1. gaseous O3, name: ozone: binary-encounter-Bethe (BEB) theory on G0W0 levels//ωB97X-D3(BJ) (remark: not checked against measurements; spin-contaminated) total electron-impact ionization cross section at 15 eV 0.190 Å², total electron-impact ionization cross section at 20 eV 0.777 Å², total electron-impact ionization cross section at 30 eV 2.09 Å², total electron-impact ionization cross section at 50 eV 3.57 Å², total electron-impact ionization cross section at 70 eV 4.18 Å², total electron-impact ionization cross section at 100 eV 4.43 Å²
2. gaseous GaCl2(OH), name: dichloro(hydroxo)gallium: binary-encounter-Bethe (BEB) theory on G0W0 levels//ωB97X-D3(BJ) (remark: not checked against measurements) total electron-impact ionization cross section at 15 eV 1.17 Å², total electron-impact ionization cross section at 20 eV 3.67 Å², total electron-impact ionization cross section at 30 eV 7.07 Å², total electron-impact ionization cross section at 50 eV 10.0 Å², total electron-impact ionization cross section at 70 eV 10.8 Å², total electron-impact ionization cross section at 100 eV 10.7 Å²